Calculated properties

With HSE06 hybrid DFT, we obtain for the (100) surface of Zr2Sb (I4/mmm) (6.1 Å film) a vacuum work function of 3.49 eV.
With DFT (PBEsol), we obtain for a (110)-oriented surface of AlRh4 (I4/m) (4.2 Å slab) a vacuum work function of 4.67 eV.
Calculations on a (11-20)-oriented surface of PdEuP (P6_3/mmc) (6.2 Å slab) with DFT (PBEsol) yield a vacuum work function of 3.88 eV.
Calculations on a (001)-oriented surface of In5ZnRh2 (P4_2/m) (3.6 Å slab) with HSE06 hybrid DFT yield a vacuum work function of 3.90 eV.
Calculations on a (100)-oriented surface of BiSc3Te2 (I4/mmm) (8.3 Å slab) with DFT (PBEsol) yield a vacuum work function of 3.67 eV.
Calculations on a (010)-oriented surface of Sn2Au3Pd2 (C2/m) (8.7 Å slab) with HSE06 hybrid DFT yield a vacuum work function of 4.57 eV.
Calculations on a (100)-oriented surface of RhIrBaB2 (I-4m2) (7.8 Å slab) with r2SCAN meta-GGA yield a vacuum work function of 3.67 eV.
Calculations on a (001)-oriented surface of Ti3B3N (Cmcm) (4.5 Å slab) with r2SCAN meta-GGA yield a vacuum work function of 3.80 eV.